[HSE06 on r2SCAN+rVV10 geometries] monolayer of Al2Se2Te adopting the α-In2Se3 structure, layer sequence Se–Al–Te–Al–Se from top to bottom, in a form with sixfold metals and the middle anion centred (AbCaB), on the polar form's lattice (remark: not checked against measurements): relative energy with respect to the polar structure = 113.57 meV per 5-atom cell
[DFT (PBEsol)] α-In2Se3-type monolayer of Al2S2Se (S-Al-S-Al-Se from the bottom), the polar form is the one with its fourfold metal below, in a form with sixfold metals and the middle anion centred (AbCaB), on its own relaxed lattice (remark: not checked against measurements): relative energy with respect to the polar structure = 136.71 meV per 5-atom cell